Computed values

PBEsol ΔSCF on r²SCAN+rVV10 geometries gives a surface Ga atom (bonded to 4 O; 4.7 Å below the adsorbate-free surface's top heavy atom) beside the adsorbed product of the step O-Sn(OMe)3* + H2O → O-Sn(OH)(OMe)2* + MeOH (earlier: Sn(OMe)4 monomer binds at O-H and loses OMe as MeOH) on amorphous InGaZnO4 surface at a coverage of 6.9 OH per nm² (areal coverage of 0.86 per square nanometer) (remark: its lab check passed, but had no case like this; one small patch, and a learned potential made the glass; the surface is metastable, as it has a lower form; its calibration, in a metal, may not carry over; the product may have lower forms) an E_B(Ga 2p3/2) (adsorbate-free surface E_vac = 0, calibrated to one experimental line) of 1121.46 eV.